First-principles data

formula, space group, case, method, remark, result
the transition state of the gas-phase ligand exchange SiCl(CH3)3 + SiH3N(CH3)2 → SiCl(CH3)2(N(CH3)2) + SiH3CH3, -, singlet path, ωB97X-D3(BJ), -, magnitude of the imaginary frequency 273 cm-1; Si-Si distance (additional bond between the two reactants) 2.89 Å; Si-Si Mayer bond order (additional bond between the two reactants) 0.14; total Hirshfeld charge on the first reactant's atoms -0.12 e
ordered Hf₀.₅Zr₀.₅O₂, Pc, "Cu on the Hf site (Cu(Hf)), polar orthorhombic phase, Hf and Zr in alternate (001) planes, charge +2, spin 3/2, about C1 symmetry, nucleus: Cu with 4 O at 1.80 to 1.87 Å, part of the defect, 2.78 Å from the atom with the most spin", HSE, "transition-metal guests' couplings missed their lab check; a lower, rearranged state exists", principal ⁶³Cu hyperfine value (smallest in size) -2.74 MHz; principal ⁶³Cu hyperfine value (middle in size) -6.02 MHz; principal ⁶³Cu hyperfine value (largest in size) -6.90 MHz; core-polarization part of the isotropic ⁶³Cu hyperfine coupling -0.20 MHz
"germanium-doped ZrO₂ in the polar Pca2_1 phase, Ge on 6.25% of cation sites", -, "biaxially strained (-2%) (111) film, single Zr₃₀Ge₂O₆₄ SQS, coherent polarization reversal, O-crossing path through Pbcm (cation planes traversed)", HSE06 on r2SCAN+rVV10 geometries, -, calculated band gap (at the transition state) 5.24 eV
reduced-density amorphous InGaZnO₄ (ρ = 5.24 g cm⁻³), -, "O atom (bonded to 4 In at 2.11 to 2.38 Å), pristine, quenched model 2", LAK on r2SCAN geometries, such values missed their lab check; a learned potential made the glass, quadrupole coupling C_Q of ¹⁷O 2.45 MHz
a single Mo adatom on Co(0001) with Ag in a quarter of its top layer, -, -, RPBE, not checked against measurements; functionals disagree on its spin; the added element's arrangement is assumed, hopping diffusion barrier in the easiest direction 1.223 eV; barrier for exchange with a surface atom 0.975 eV
rutile SnO₂, P4₂/mnm, "vacancy-H pair (V(Sn)–Hᵢ), charge -2, spin 1/2, about C1 symmetry, nucleus: O with 3 Sn at 2.07 to 2.08 Å, 2.65 Å from the atom with the most spin", PBEsol on HSE06 geometries, -, isotropic ¹⁷O hyperfine coupling a -6.90 MHz; axial ¹⁷O hyperfine coupling b (A∥ = a + 2b) -15.7 MHz; quadrupole coupling eQVzz/h of ¹⁷O 5.04 MHz; net spin on the atom (in its Voronoi cell) 0.096 electrons
Cu, Fm-3m, "uniaxial tension along [111] superimposed on a constant hydrostatic pressure of 8 GPa, other stress components relaxed, stress and strain relative to the hydrostatic state", GGA-PBEsol, past the first instability in r2SCAN, true tensile stress (at 27.5% tensile strain) 33.1 GPa; true tensile stress (at 30% tensile strain) 32.6 GPa; true tensile stress (at 32.5% tensile strain) 31.4 GPa
"hexafluoroacetylacetone (enol) adsorbed on Ru(0001), with a quarter layer of O in hcp hollows (2×2)", -, "not dissociated, surface concentration 0.99E14 cm-2", r2SCAN+rVV10, -, shortest bond from adsorbate O to surface Ru 2.15 Å; shortest bond from adsorbate C to surface Ru 2.11 Å; largest change in C-O bond length on adsorption 0.171 Å; largest change in C-C bond length on adsorption 0.067 Å; largest change in C-F bond length on adsorption 0.058 Å
monoclinic HfO₂, -, "Ru on the Hf site (Ru(Hf)), charge 0, spin 1, about C1 symmetry, nucleus: Hf with 7 O at 2.04 to 2.22 Å, 3.16 Å from the atom with the most spin", HSE, hardly checked against measurements for such a metal; the isotropic part lacks core polarization, principal ¹⁷⁷Hf hyperfine value (smallest in size) 8.53 MHz; principal ¹⁷⁷Hf hyperfine value (middle in size) 9.04 MHz; principal ¹⁷⁷Hf hyperfine value (largest in size) 10.4 MHz
supported Pd_3 cluster on bare AlN(10-10), -, unreacted on the surface, GGA-PBEsol, the same calculation in r2SCAN+rVV10 missed its lab check, energy of the heaped or upright form less the flat-lying form 1.39 eV
the reaction NH* + O* → OH* + N* on Ni/Si-terminated NiSi(010) (axes b < a < c), -, -, rev-vdW-DF2, not checked against measurements, reaction energy (each species adsorbed separately) 0.65 eV
"CH₃CH(CH₃)O(ads) on Ti₅Si₃(0001), mixed Si–Ti termination", -, A = 1.44 nm², rev-vdW-DF2, the program warned about an electronic state, work function (0.7 per nm²) 3.87 eV; mean Bader charge per adsorbate (0.7 per nm²) -0.72 e; work function (1.4 per nm²) 3.34 eV; work function (2.8 per nm²) 2.95 eV; work function (3.5 per nm²) 2.98 eV; work function (4.2 per nm²) 3.06 eV
Al_Si defect 0.7 Å beneath the Si/Ti-terminated (210) surface of TiSi, -, axes b < c < a, rev-vdW-DF2, -, height of Al above the clean surface's top atoms -0.53 Å; displacement of Al from the lattice site 0.14 Å; distance from Al to the nearest Si 2.42 Å; distance from Al to the nearest Ti 2.57 Å; Bader charge of Al 0.16 e; largest displacement of a host atom 0.09 Å
B-Ta₂O₅, -, Zn on the Ta site (Zn(Ta)), HSE, -, "distance from the Zn atom to its nearest neighbour, O (charge -3) 1.95 Å; displacement of the Zn atom from the lattice site (charge -3) 0.04 Å"
gaseous RuMeCl3⁺, -, cation of: trichloro(methyl)ruthenium, ωB97M-V//ωB97X-D3(BJ), -, ground-state spin multiplicity 2
F substituting for one Ir atom 4.6 Å beneath the stepped Ir(211) surface, -, -, rev-vdW-DF2, -, height of F above the clean surface's top atoms -4.05 Å; displacement of F from the lattice site 0.54 Å; distance from F to the nearest Ir 2.28 Å; Bader charge of F -0.63 e; largest displacement of a host atom 0.07 Å
zincite (ZnO), -, "Zn monovacancy (V(Zn)), spin magnetic moments of 3 and 2 μB in charge states +1 and 0, respectively", r²SCAN, "one charge would lose its carrier to a band; depends on the cell's size; such barriers missed their lab check, and real ones can be far lower", Marcus capture barrier (electron capture at charge +1) 1.64 eV; classical capture barrier from the configuration-coordinate curves (hole capture at charge 0) 0.18 eV; Marcus capture barrier (hole capture at charge 0) 0.18 eV
"hydroxylated (101) surface of α-cristobalite SiO₂, 4.9 OH nm⁻², all single silanols", -, "reaction O-TaCl4* + ZnEt2 → O-TaEtCl3* + ZnEtCl (ligand swap with a co-reactant; following O-H* + TaCl5 → O-TaCl4* + HCl; the grafted Ta is bonded to one O and one OH of the surface), surface supercell of 1.63 nm²", r2SCAN+rVV10, -, zero-point correction to the adsorption energy before reaction 0.01 eV; zero-point correction to the reaction energy (from the separated reactants to the separated products) -0.03 eV
Co on Mo(100) in pseudomorphic registry, -, 2-ML overlayer, r2SCAN+rVV10, the slab's magnetism may be an artefact, work function 4.26 eV; shortest distance from the first layer to substrate Mo 2.66 Å; Bader charge per atom of the first layer -0.21 e; magnitude of the top layer's Hirshfeld spin moment per atom 2.01 μB; top layer's d-band centre relative to the Fermi level -1.93 eV
Ir(111)/bcc Ta(110) CSL heterointerface containing Al, -, "solute coverage 1 atom per 0.77 nm², 6:5 coincidence cell, 19.5° rotation, Ta strained 0.8% and -1.3%", r²SCAN, "this method missed its lab check; an idealized interface, with no sites tried inside the Ta; the conductor would break within itself first", Rice-Wang change in the work of separation per solute atom (negative if embrittling) (solute on the Ir fracture surface) -0.37 eV; change in the work of separation per area (solute on the Ir fracture surface) -0.08 J/m²
SrTiO₃ perovskite containing 1 titanium vacancy and 2 oxygen vacancies per 4 formula units, -, "minimum-energy configuration among those sampled, fully optimized, P1 symmetry, a ≤ b ≤ c in pseudocubic notation, monodomain, clamped-cell response at 0 K", GGA-PBEsol, "the same calculation in r2SCAN+rVV10 missed its lab check; functionals disagree on whether it's polar; seems to include a switch that may be irreversible; the cell is polar, so this may be a frozen ferroelectric's response; omits the quantum motion that keeps real SrTiO3 non-polar", "permittivity between fields of ±1 MV/cm (along c) 119; polarization induced by 1 MV/cm (along c, in the stiffer sense) 4.12 μC/cm²; energy density stored at 1 MV/cm (along c, in the stiffer sense) 1.83 J/cm³; polarization induced by 1 MV/cm (along c, in the softer sense) 16.75 μC/cm²; energy density stored at 1 MV/cm (along c, in the softer sense) 1.88 J/cm³"
β-Si₃N₄(0001) surface with 6.0 NH₂/nm² and 6.0 NH/nm², -, "reaction N-SiH2(NEt2)* + NH3 → N-SiH2(NH2)* + HNEt2 (co-reactant's ligand exchange; following N-H* + SiH2(NEt2)2 → N-SiH2(NEt2)* + HNEt2; the grafted Si is bonded to one NH of the surface), surface supercell of 1.50 nm²", rev-vdW-DF2//r2SCAN+rVV10, not checked against measurements, "adsorption energy before reaction (negative if bound) -0.25 eV; reaction energy (from the separated reactants to the separated products) 0.12 eV; reaction energy (from the separated reactants to the adsorbed products, before desorption) -0.19 eV; desorption energy of the gaseous product 0.31 eV"
IrSi, Pnma, "(201) surface, outer planes as cut: Si/Si/Ir/IrSi at depths of 0.0/0.4/0.7/0.9 Å, axes: 5.6 × 3.3 × 6.3 Å", RPBE//rev-vdW-DF2, not checked against measurements, surface energy (at mid-range chemical potentials) 2.20 J/m²
CC(O)CHC(C)O on Rh(211), -, -, rev-vdW-DF2, -, shortest bond from adsorbate C to surface Rh 1.98 Å; shortest bond from adsorbate O to surface Rh 2.07 Å; longest C-C bond length within the adsorbate 1.47 Å; C-O bond length within the adsorbate 1.31 Å; C-H bond length within the adsorbate 1.09 Å